1. monoclinic HgIn2PbCl4 (space group C2/m, No. 12): DFT (LDA) heat of formation -0.94 eV atom⁻¹
2. rhombohedral Al5P2As3 (space group R3m, No. 160): DFT-PBEsol (remark: without LO-TO splitting) highest Γ-point phonon frequency 449 cm-1
3. Cd3HgSe4 (space group R3m): DFT-PBEsol average volume per atom 28.3 Å^3/atom
4. LaLuV2O8 (space group I-4m2): r2SCAN+D3(BJ)-ATM average electron effective mass 1.21 mₑ
5. tetragonal InAl2GaSb4 (space group I-4, No. 82): DFT (LDA) hole effective mass (harmonic mean over directions) 0.114 mₑ, polycrystalline shear modulus in the Voigt-Reuss-Hill approximation 29.24 GPa, Hill-averaged Young's modulus 74.39 GPa, highest zone-center phonon frequency of the computed cell 328.5 cm-1, E_mix (ref. InAl3Sb4 and InGa3Sb4, both I-42m) 2.804 meV atom⁻¹, ν_VRH 0.272
6. NiRu2Al3 (space group P-3m1): DFT-r2SCAN phonon-induced electrical resistivity parallel to the basal plane at room temperature 3.446 micro-ohm cm, phonon-limited electrical resistivity ρ_c at room temperature 3.901 micro-ohm cm, dimensionless electron–phonon coupling λ_el-ph 0.092, electron mean free path λ (300 K) 41.94 nm
7. tetragonal TaIr2Ga (space group I4/mmm, No. 139): DFT-r2SCAN volumetric mass density 17.60 g/cm^3, mean NN distance 2.734 Å, lattice parameter along the a axis 4.021 Å, cell parameter along the c axis 7.413 Å, mean distance d_avg of the 12 nearest atoms from the Ta site 2.771 Å
8. tetragonal Rb2TiCl4Br2 (space group I4/mmm, No. 139): DFT-PBEsol polycrystalline shear modulus in the Voigt-Reuss-Hill approximation 6.85 GPa, Hill-averaged Young's modulus 17.48 GPa, second-order elastic constant C11 23.68 GPa, second-order elastic constant C12 6.11 GPa, second-order elastic constant C13 9.60 GPa